{"compound": "a-InGaZnO (In:Ga:Zn = 3:1:2)", "system": "In atom (neighbours O at 2.05, 2.11, 2.17, 2.21 and 2.25 Å; nearest metal Zn at 3.09 Å; 4.68 Å from the defect) at an O vacancy (charge +1; the missing O was bonded to 2 In, 1 Ga and 1 Zn; nearest metals In at 1.7 Å, In at 1.9 Å, Ga at 2.2 Å, Zn at 3.0 Å and Ga at 3.4 Å)", "method": "LAK on r2SCAN geometries", "remark": "a learned potential made the glass; it may ionize in a larger cell; this form is never the stable one in HSE06", "local s spin magnetization inside the PAW sphere [electrons]": 0.002, "p component of the local spin magnetization in the PAW sphere [electrons]": 0.000, "d-projected spin population within the atomic PAW sphere [electrons]": 0.000}
{"compound": "a-InGaZnO (In:Ga:Zn = 1:3:6)", "system": "H atom (neighbours Zn at 1.70 Å (which has 4 O), In at 2.30 Å (4 O); nearest O at 2.31 and 2.46 Å) at interstitial H (charge 0; as H on metal; nearest metals Zn at 1.7 Å, In at 2.3 Å, Zn at 2.5 Å, Ga at 2.6 Å and Ga at 3.2 Å)", "method": "HSE06 on r2SCAN geometries", "remark": "a learned potential made the glass; the structure isn't a minimum in HSE06; this form is never the stable one in HSE06", "local s spin magnetization inside the PAW sphere [electrons]": 0.236}
{"compound": "amorphous In-Zn oxide (In:Zn = 1:3)", "system": "Zn atom (neighbours O at 2.00, 2.05, 2.05 and 2.06 Å; nearest metal Zn at 2.59 Å; 2.32 Å from the defect) at an O vacancy (charge +1; the missing O was bonded to 2 In and 2 Zn; nearest metals Zn at 1.8 Å, Zn at 2.3 Å, In at 2.4 Å, In at 2.6 Å and Zn at 2.8 Å)", "method": "r2SCAN", "remark": "a learned potential made the glass; it may ionize in a larger cell; this form is never the stable one in HSE06", "local s spin magnetization inside the PAW sphere [electrons]": 0.019, "p component of the local spin magnetization in the PAW sphere [electrons]": 0.019, "d-projected spin population within the atomic PAW sphere [electrons]": 0.016}
{"compound": "amorphous InGaZnO₄ quenched at 3 K/ps", "system": "Zn atom (neighbours O at 1.87, 1.96 and 1.98 Å; nearest metal Ga at 2.78 Å; 1.92 Å from the defect) at an O vacancy (charge +1; the missing O was bonded to 2 In and 1 Zn; nearest metals Zn at 1.9 Å, In at 2.0 Å, In at 2.0 Å, Ga at 3.3 Å and Zn at 3.6 Å)", "method": "LAK on r2SCAN geometries", "remark": "a learned potential made the glass; this form is never the stable one in HSE06", "local s spin magnetization inside the PAW sphere [electrons]": 0.014, "p component of the local spin magnetization in the PAW sphere [electrons]": 0.021, "d-projected spin population within the atomic PAW sphere [electrons]": 0.013}
{"compound": "a-GaZnO (Ga:Zn = 5:1)", "system": "Ga atom (neighbours O at 1.86, 1.87 and 1.87 Å; nearest metal Ga at 2.94 Å; 1.53 Å from the defect) with the most spin in its sphere at an O vacancy (charge +1; the missing O was bonded to 2 Ga and 1 Zn; nearest metals Ga at 1.5 Å, Zn at 2.3 Å, Ga at 2.4 Å, Ga at 3.0 Å and Zn at 3.5 Å)", "method": "HSE06 on r2SCAN geometries", "remark": "a learned potential made the glass; this form is never the stable one in HSE06", "local s spin magnetization inside the PAW sphere [electrons]": 0.148, "p component of the local spin magnetization in the PAW sphere [electrons]": 0.139, "d-projected spin population within the atomic PAW sphere [electrons]": 0.004}
{"compound": "a-InGaZnO (In:Ga:Zn = 3:1:1)", "system": "O atom (neighbours Ga at 1.84 Å (which has 3 O), In at 2.13 Å (5 O), In at 2.41 Å (6 O); 3.22 Å from the defect) at an O vacancy (charge +1; the missing O was bonded to 2 In, 1 Ga and 1 Zn; nearest metals Ga at 1.9 Å, In at 2.4 Å, In at 2.5 Å, Zn at 2.5 Å and In at 3.6 Å)", "method": "HSE06 on r2SCAN geometries", "remark": "a learned potential made the glass; it may ionize in a larger cell; this form is never the stable one in HSE06", "local s spin magnetization inside the PAW sphere [electrons]": 0.007, "p component of the local spin magnetization in the PAW sphere [electrons]": 0.022}
{"compound": "a-InGaZnO (In:Ga:Zn = 3:2:1)", "system": "Ga atom (neighbours O at 1.79, 1.83 and 1.87 Å; nearest metal Ga at 2.73 Å; 1.84 Å from the defect) with the most spin in its sphere at an O vacancy (charge +1; the missing O was bonded to 2 In and 2 Ga; nearest metals Ga at 1.8 Å, Ga at 1.9 Å, In at 2.2 Å, In at 2.4 Å and Ga at 3.5 Å)", "method": "HSE06 on r2SCAN geometries", "remark": "a learned potential made the glass; this form is never the stable one in HSE06", "local s spin magnetization inside the PAW sphere [electrons]": 0.042, "p component of the local spin magnetization in the PAW sphere [electrons]": 0.083, "d-projected spin population within the atomic PAW sphere [electrons]": 0.021}
{"compound": "amorphous Ga₂O₃", "system": "O atom (neighbours Ga at 1.89 Å (which has 4 O), Ga at 2.05 Å (5 O); H at 1.005 Å; 1.01 Å from the defect) at interstitial H (charge 0; as a hydroxyl; nearest metals Ga at 2.1 Å, Ga at 2.4 Å, Ga at 2.6 Å, Ga at 2.9 Å and Ga at 3.4 Å)", "method": "LAK on r2SCAN geometries", "remark": "a learned potential made the glass; this form is never the stable one in HSE06", "local s spin magnetization inside the PAW sphere [electrons]": 0.010, "p component of the local spin magnetization in the PAW sphere [electrons]": 0.081}
{"compound": "a-InGaZnO (In:Ga:Zn = 2:1:1)", "system": "In atom (neighbours O at 2.11, 2.17, 2.17, 2.18 and 2.21 Å; nearest metal Ga at 3.11 Å; 2.64 Å from the defect) at an O vacancy holding one H (charge 0; as H on metal; the missing O was bonded to 3 In and 1 Zn; nearest metals Ga at 1.7 Å, In at 1.8 Å, In at 2.3 Å, Zn at 2.9 Å and In at 3.6 Å)", "method": "r2SCAN", "remark": "a learned potential made the glass; this form is never the stable one in HSE06", "local s spin magnetization inside the PAW sphere [electrons]": 0.004, "p component of the local spin magnetization in the PAW sphere [electrons]": 0.003, "d-projected spin population within the atomic PAW sphere [electrons]": 0.001}
{"compound": "a-InGaZnO (In:Ga:Zn = 4:2:3)", "system": "Zn atom (neighbours O at 1.92, 1.97, 2.10 and 2.38 Å; H at 1.78 Å; nearest metal Zn at 2.72 Å; 1.78 Å from the defect) at interstitial H (charge 0; as H on metal; nearest metals Zn at 1.8 Å, Ga at 2.6 Å, Zn at 2.8 Å, In at 2.8 Å and In at 3.1 Å)", "method": "r2SCAN", "remark": "a learned potential made the glass; the structure isn't a minimum in HSE06; this form is never the stable one in HSE06", "local s spin magnetization inside the PAW sphere [electrons]": 0.004, "p component of the local spin magnetization in the PAW sphere [electrons]": 0.020, "d-projected spin population within the atomic PAW sphere [electrons]": 0.041}
{"compound": "amorphous In-Ga-Zn oxide (In:Ga:Zn = 1:4:1)", "system": "In atom (neighbours O at 2.08, 2.21, 2.25, 2.27 and 2.30 Å; nearest metal Ga at 2.76 Å; 2.13 Å from the defect) with the most spin in its sphere at an O vacancy (charge +1; the missing O was bonded to 1 In, 2 Ga and 1 Zn; nearest metals In at 2.1 Å, Ga at 2.4 Å, Zn at 2.6 Å, Ga at 2.8 Å and Zn at 3.2 Å)", "method": "HSE06 on r2SCAN geometries", "remark": "a learned potential made the glass; this form is never the stable one in HSE06", "local s spin magnetization inside the PAW sphere [electrons]": 0.139, "p component of the local spin magnetization in the PAW sphere [electrons]": 0.081, "d-projected spin population within the atomic PAW sphere [electrons]": 0.010}
{"compound": "amorphous In-Ga-Zn oxide (In:Ga:Zn = 1:3:2)", "system": "Ga atom (neighbours O at 1.82, 1.85, 1.86 and 1.91 Å; nearest metal Zn at 3.13 Å; 4.74 Å from the defect) at an O vacancy holding one H (charge 0; as H on metal; the missing O was bonded to 2 In and 1 Ga; nearest metals In at 1.7 Å, In at 2.0 Å, Ga at 2.2 Å, Zn at 3.4 Å and Zn at 3.5 Å)", "method": "r2SCAN", "remark": "a learned potential made the glass; this form is never the stable one in HSE06", "local s spin magnetization inside the PAW sphere [electrons]": 0.003, "p component of the local spin magnetization in the PAW sphere [electrons]": 0.002, "d-projected spin population within the atomic PAW sphere [electrons]": 0.001}
{"compound": "a-InGaZnO (In:Ga:Zn = 1:2:1)", "system": "Ga atom (neighbours O at 1.82, 1.84, 1.86 and 1.89 Å; nearest metal Ga at 3.07 Å; 4.44 Å from the defect) at an O vacancy (charge +1; the missing O was bonded to 1 In and 2 Ga; nearest metals Ga at 1.7 Å, In at 1.8 Å, Ga at 2.8 Å, Zn at 3.3 Å and Ga at 3.4 Å)", "method": "HSE06 on r2SCAN geometries", "remark": "a learned potential made the glass; this form is never the stable one in HSE06", "local s spin magnetization inside the PAW sphere [electrons]": 0.002, "p component of the local spin magnetization in the PAW sphere [electrons]": 0.002, "d-projected spin population within the atomic PAW sphere [electrons]": 0.001}
{"compound": "a-InGaZnO (In:Ga:Zn = 2:1:3)", "system": "In atom (neighbours O at 2.06, 2.16, 2.16, 2.20 and 2.21 Å; nearest metal Zn at 2.99 Å; 4.58 Å from the defect) at an O vacancy (charge +1; the missing O was bonded to 2 In and 2 Zn; nearest metals Zn at 2.0 Å, In at 2.0 Å, In at 2.4 Å, Zn at 2.8 Å and In at 3.4 Å)", "method": "r2SCAN", "remark": "a learned potential made the glass; it may ionize in a larger cell; this form is never the stable one in HSE06", "local s spin magnetization inside the PAW sphere [electrons]": 0.003, "p component of the local spin magnetization in the PAW sphere [electrons]": 0.000, "d-projected spin population within the atomic PAW sphere [electrons]": 0.000}
{"compound": "a-InGaO (In:Ga = 1:5)", "system": "O atom (neighbours Ga at 1.88 Å (which has 4 O), Ga at 1.88 Å (3 O), Ga at 1.97 Å (5 O); 2.94 Å from the defect) at an O vacancy (charge +1; the missing O was bonded to 1 In and 2 Ga; nearest metals Ga at 1.8 Å, Ga at 2.0 Å, In at 2.1 Å, Ga at 3.6 Å and Ga at 3.6 Å)", "method": "r2SCAN", "remark": "a learned potential made the glass; this form is never the stable one in HSE06", "local s spin magnetization inside the PAW sphere [electrons]": 0.005, "p component of the local spin magnetization in the PAW sphere [electrons]": 0.047}
{"compound": "amorphous In-Ga oxide (In:Ga = 1:2)", "system": "In atom (neighbours O at 2.08, 2.09, 2.13, 2.20, 2.25 and 2.55 Å; nearest metal Ga at 2.98 Å; 4.0 Å from the defect) at an O vacancy (charge +1; the missing O was bonded to 1 In and 3 Ga; nearest metals Ga at 2.1 Å, In at 2.1 Å, Ga at 2.2 Å, Ga at 2.4 Å and Ga at 3.2 Å)", "method": "HSE06 on r2SCAN geometries", "remark": "a learned potential made the glass; it may ionize in a larger cell; this form is never the stable one in HSE06", "local s spin magnetization inside the PAW sphere [electrons]": 0.003, "p component of the local spin magnetization in the PAW sphere [electrons]": 0.000, "d-projected spin population within the atomic PAW sphere [electrons]": 0.000}
{"compound": "a-InGaZnO (In:Ga:Zn = 5:1:6)", "system": "O atom (neighbours Zn at 2.03 Å (which has 4 O), Zn at 2.08 Å (4 O), In at 2.25 Å (5 O), In at 2.26 Å (6 O); 2.56 Å from the defect) at interstitial H (charge 0; as H on metal; nearest metals Zn at 1.7 Å, Zn at 2.0 Å, Zn at 2.5 Å, In at 2.6 Å and Zn at 3.0 Å)", "method": "r2SCAN", "remark": "a learned potential made the glass; the structure isn't a minimum in HSE06; this form is never the stable one in HSE06", "local s spin magnetization inside the PAW sphere [electrons]": 0.003, "p component of the local spin magnetization in the PAW sphere [electrons]": 0.068}
{"compound": "a-GaZnO (Ga:Zn = 1:1)", "system": "O atom (neighbours Ga at 1.82 Å (which has 4 O), Ga at 1.83 Å (3 O), Zn at 2.19 Å (4 O); 1.87 Å from the defect) at an O vacancy holding one H (charge 0; as H on metal; the missing O was bonded to 1 Ga and 2 Zn; nearest metals Zn at 1.5 Å, Zn at 2.1 Å, Ga at 2.7 Å, Ga at 3.0 Å and Ga at 3.4 Å)", "method": "LAK on r2SCAN geometries", "remark": "a learned potential made the glass; this form is never the stable one in HSE06", "local s spin magnetization inside the PAW sphere [electrons]": 0.005, "p component of the local spin magnetization in the PAW sphere [electrons]": 0.066}
{"compound": "amorphous In-Zn oxide (In:Zn = 1:5)", "system": "In atom (neighbours O at 2.06, 2.19, 2.21 and 2.28 Å; nearest metal Zn at 2.79 Å; 1.96 Å from the defect) with the most spin in its sphere at an O vacancy (charge +1; the missing O was bonded to 2 In and 2 Zn; nearest metals In at 2.0 Å, Zn at 2.1 Å, In at 2.5 Å, Zn at 2.6 Å and Zn at 3.4 Å)", "method": "LAK on r2SCAN geometries", "remark": "a learned potential made the glass; it may ionize in a larger cell; this form is never the stable one in HSE06", "local s spin magnetization inside the PAW sphere [electrons]": 0.133, "p component of the local spin magnetization in the PAW sphere [electrons]": 0.078, "d-projected spin population within the atomic PAW sphere [electrons]": -0.002}
{"compound": "amorphous Ga-Zn oxide (Ga:Zn = 1:2)", "system": "Ga atom (neighbours O at 1.82, 1.83 and 1.87 Å; nearest metal Zn at 2.84 Å; 1.81 Å from the defect) with the most spin in its sphere at an O vacancy (charge +1; the missing O was bonded to 2 Ga and 2 Zn; nearest metals Zn at 1.7 Å, Ga at 1.8 Å, Ga at 2.2 Å, Zn at 2.9 Å and Ga at 3.6 Å)", "method": "LAK on r2SCAN geometries", "remark": "a learned potential made the glass; this form is never the stable one in HSE06", "local s spin magnetization inside the PAW sphere [electrons]": 0.058, "p component of the local spin magnetization in the PAW sphere [electrons]": 0.080, "d-projected spin population within the atomic PAW sphere [electrons]": 0.015}
{"compound": "a-InGaZnO (In:Ga:Zn = 1:1:4)", "system": "O atom (neighbours Ga at 1.84 Å (which has 3 O), Zn at 1.96 Å (4 O), Zn at 1.97 Å (4 O), Zn at 2.16 Å (4 O); 2.79 Å from the defect) at an O vacancy (charge +1; the missing O was bonded to 2 Ga and 2 Zn; nearest metals Ga at 1.8 Å, Ga at 1.9 Å, Zn at 2.5 Å, Zn at 2.7 Å and Zn at 3.3 Å)", "method": "r2SCAN", "remark": "a learned potential made the glass; it may ionize in a larger cell; this form is never the stable one in HSE06", "local s spin magnetization inside the PAW sphere [electrons]": 0.006, "p component of the local spin magnetization in the PAW sphere [electrons]": 0.047}
{"compound": "a-InGaZnO (In:Ga:Zn = 2:1:2)", "system": "In atom (neighbours O at 2.09, 2.17, 2.18, 2.19, 2.23 and 2.25 Å; nearest metal Zn at 3.02 Å; 5.12 Å from the defect) at an O vacancy (charge +1; the missing O was bonded to 2 Ga and 1 Zn; nearest metals Ga at 1.6 Å, Zn at 2.2 Å, Ga at 2.7 Å, Zn at 2.9 Å and Ga at 3.4 Å)", "method": "HSE06 on r2SCAN geometries", "remark": "a learned potential made the glass; this form is never the stable one in HSE06", "local s spin magnetization inside the PAW sphere [electrons]": 0.001, "p component of the local spin magnetization in the PAW sphere [electrons]": 0.001, "d-projected spin population within the atomic PAW sphere [electrons]": 0.000}
{"compound": "a-InGaZnO (In:Ga:Zn = 4:1:1)", "system": "In atom (neighbours O at 2.06, 2.08, 2.12, 2.27 and 2.50 Å; nearest metal In at 3.19 Å; 2.26 Å from the defect) at an O vacancy (charge +1; the missing O was bonded to 3 In and 1 Zn; nearest metals In at 2.0 Å, In at 2.3 Å, Zn at 2.4 Å, In at 2.4 Å and Zn at 3.2 Å)", "method": "HSE06 on r2SCAN geometries", "remark": "a learned potential made the glass; it may ionize in a larger cell; this form is never the stable one in HSE06", "local s spin magnetization inside the PAW sphere [electrons]": 0.014, "p component of the local spin magnetization in the PAW sphere [electrons]": 0.006, "d-projected spin population within the atomic PAW sphere [electrons]": 0.005}
{"compound": "amorphous Ga-Zn oxide (Ga:Zn = 2:1)", "system": "Ga atom (neighbours O at 1.81, 1.82, 1.85 and 1.91 Å; nearest metal Zn at 3.08 Å; 3.66 Å from the defect) at an O vacancy (charge +1; the missing O was bonded to 1 Ga and 2 Zn; nearest metals Zn at 1.5 Å, Ga at 2.0 Å, Zn at 2.8 Å, Ga at 3.0 Å and Zn at 3.1 Å)", "method": "LAK on r2SCAN geometries", "remark": "a learned potential made the glass; this form is never the stable one in HSE06", "local s spin magnetization inside the PAW sphere [electrons]": 0.002, "p component of the local spin magnetization in the PAW sphere [electrons]": 0.002, "d-projected spin population within the atomic PAW sphere [electrons]": 0.001}